First-principles data

Task: estimate the r2SCAN+rVV10 result for Pn-3m Cu2O(111) with a P63/mmc K3Sb(10-10) overlayer, lattice match 2.
Answer: ideal work of separation 1.01 J/m2, shortest distance across the interface 2.41 Å and potential step due to the interface dipole -3.47 eV